Simulation summary

formula, theory, remark, sheet carrier density [10¹²/cm²], average barrier height [eV], minimum intralayer buckling δ_min of the nitride planes [angstrom], depth of the 2DEG [angstrom], sub-band separation [eV]
"NbN on nitride planes Al·Al·Al·Ga·Al·Al·Ga·Al·Al·Ga·Al on GaN at +0% strain, In in channel plane 4", LDA, planes in order from the GaN, 17.8, 1.49, 0.54, 7.51, 1.00